formula & system & functional & remark & result \\
\hline
bare (111) face of copper & RuO4 adsorbed on a full inhibitor layer of ethanethiol (bound by EtSH → C2H5S* + ½ H2; 6.1 per nm²), cell footprint 1.48 nm² & r²SCAN+rVV10 & the adsorbed precursor is ionized, so this holds only at about one per cell & shortest distance from the molecule's O to an inhibitor's H 2.44 Å; vertical distance of the precursor's Ru above the undisturbed layer's highest heavy atom 2.3 Å; net QTAIM (Bader) charge of the adsorbed species -0.60 e \\
bare Mo(110) & Mo(CO)6 adsorbed on a full inhibitor layer of bis(dimethylamino)dimethylsilane (bound by SiMe2(NMe2)2 → SiC6H17N2* + ½ H2; 2.0 per nm²), 1.54 nm² cell & r²SCAN+rVV10 & - & shortest distance from the molecule's O to an inhibitor's H 2.56 Å; vertical distance of the precursor's Mo above the undisturbed layer's highest heavy atom 2.1 Å; net QTAIM (Bader) charge of the adsorbed species -0.20 e \\